First-principles data

tetragonal Ce1 K2 O8 P2 (I4_1/amd) was studied in DFT (LDA), where its ΔE_f equals -2.86 eV per atom.